Simulation summary

CaSiO2S in P4mm by DFT-LDA (remark: doubtful: it includes the strain energy of another functional's geometry) => formation enthalpy -2.5 eV/atom
RbCdInI6 in P312 by HLE17 => electron effective mass 1.04 m_0
cubic dicalcium stannide by TASK => calculated lowest direct bandgap 1.472 eV [lab value: Ca2Sn (Pnma): band gap = 0.9 eV (298 K, from conductivity slope or optical absorption edge, not stated which)]
Cr6Al2GaC3 in C2/m by rev-vdW-DF2 (remark: doubtful: it includes the strain energy of another functional's geometry) => mixing energy relative to Cr2AlC and Cr2GaC in the R-3m structure 1.035 meV per atom
Ti2MoC2Si in P-6m2 by r2SCAN meta-GGA => average volume per atom 12 A^3/atom
Pd2InF8 in C2/m, +1% uniaxial deformation along [010], cell otherwise fixed by r2SCAN meta-GGA => density of states within about 0.4 eV of the Fermi energy 0.223 states/eV per atom, energy difference ΔE with respect to the unstrained lattice 0.567 meV per atom, longitudinal stress in uniaxial tension (+) or compression (−) 1.482 GPa
ordered MgAl2.5In0.5 in C222 by PET-OMat-S (machine-learned potential) => formation enthalpy 0.0 eV/atom
Sr2CaSnTe2Se2 in P2/m, +1.2% shear strain between [001] and [010] by r2SCAN meta-GGA (remark: without LO-TO splitting) => top zone-centre optical mode 211 cm⁻¹
K3InI4 in I4/mmm, +3% axial strain in the [100] direction by DFT (PBEsol) (remark: without LO-TO splitting) => top zone-centre optical mode 114 cm⁻¹
Mg2EuAs2 in P-3m1, -1% equibiaxial strain in (0001) by r2SCAN meta-GGA => average volume per atom 24 A^3/atom
Ba2SrTiSn2O9 in P-3m1 by DFT (PBEsol) (remark: doubtful) => harmonic mean of the directional hole effective masses 1.059 m_0
ZrSnC2 in P3m1 by r2SCAN meta-GGA => average volume per atom 16 A^3/atom
SrMgCu2Ge2 in P-3m1, lattice parameters set to SrMgZn2Ge2 values by HSE06 hybrid DFT => calculated bandgap energy 0.0 eV
La5TiAl2C2 in I4/mmm by HSE06 hybrid DFT => average volume per atom 26 A^3/atom
CrGe2 in P6222 by LAK => average volume per atom 14 A^3/atom
Cr2Ni3Pt3 in Fmmm by DFT-LDA => net spin moment 0.6 μ_B/atom